Computed values

PET-OMat-S (machine-learned potential) gives Au₆CdPb in #25 (remark: doubtful: it relaxed to a cell whose proportions differ from the given one's by over 8%; without LO-TO splitting) a highest zone-center phonon frequency of 130 cm-1.
hybrid DFT (HSE06) gives LaPt₂Zn₂ in #139 (remark: without LO-TO splitting) a highest zone-center phonon frequency of 178 cm-1.
PET-OMAD-S (machine-learned potential) predicts that In2Al4As5Sb in P3m1 (remark: without LO-TO splitting) has a highest zone-center phonon frequency of 359 cm-1.
DFT (r2SCAN) gives InMnAu2 in Fm-3m (remark: without LO-TO splitting) a highest zone-center phonon frequency of 143 cm-1.
PET-OMAD-S (machine-learned potential) predicts that TlMgSbBr₆ in #149 (remark: without LO-TO splitting) has a highest zone-center phonon frequency of 238 cm-1.
DFT-PBEsol predicts that Au₄InSb₃ in #65 (remark: without LO-TO splitting) has a highest zone-center phonon frequency of 139 cm-1.
EAM (force field) predicts that Pd₃Ni₇ in #12 (remark: without LO-TO splitting) has a highest zone-center phonon frequency of 274 cm-1.
SevenNet-0 (machine-learned potential) predicts that Al5N3As2 in C2 (remark: without LO-TO splitting) has a highest zone-center phonon frequency of 542 cm-1.
DFT-PBEsol predicts that TiNbRu₂Co₂ in #44 (remark: without LO-TO splitting) has a highest zone-center phonon frequency of 354 cm-1.
EAM (force field) gives Ta₆W in #12 (remark: without LO-TO splitting) a highest zone-center phonon frequency of 170 cm-1.
DFT-PBEsol gives V₂Pd₂GeSi in #26 (remark: without LO-TO splitting) a highest zone-center phonon frequency of 413 cm-1.
hybrid DFT (HSE06) predicts that Ti₃Co₂Al₃ in #189 (remark: without LO-TO splitting) has a highest zone-center phonon frequency of 375 cm-1.